Computed values

Crystal, Symmetry, System, Method, Remark, net magnetization [Bohr magnetons per atom]
NiPt, C2/m, "(100) surface, 13.1 Å film", DFT (PBE), -, 0.57
Fe₃Ni₂, -, "film with its surfaces parallel to the (001) planes, thickness ≈ 13 Å, indexed as {100} in the underlying tetragonal cell, Co substituted for the outermost Ni", r2SCAN+rVV10, -, 2.15
monoclinic MnSbSe₂I, No. 12, -, DFT (PBE), -, 1.00
CdCl2-type CoCl2, R-3m, -, WC, -, 1.00
tetragonal V₂MnFe(110) surface, No. 123, slab thickness = 4.0 Å, DFT (PBEsol), -, 0.08
cubic Ti₄FeCo₃, No. 229, -, DFT (PBE), -, 0.31
tetragonal barium iron tantalate, No. 123, -, DFT (PBEsol), not the ground state, 0.39
MnPtAs, F-43m, "(110) surface, 4.2 Å film", DFT (PBE), -, 1.38